With r2SCAN on r2SCAN+rVV10 geometries, we obtain for a surface Ru atom (bonded to O and 9 Ru, and to Cl of the adsorbate; 1.1 Å below the adsorbate-free surface's top heavy atom; one of 2 alike) beside intact adsorbed BCl3 on Ru(0001)-(2×2) with 0.25 ML of O in hcp sites (adsorption density 0.99 nm⁻²) (remark: at best metastable, as a reacted form is lower) a Bader charge of Ru (ground state) of 0.32 e and a Bader charge of Ru (with the core hole, counting its charge) of 0.00 e.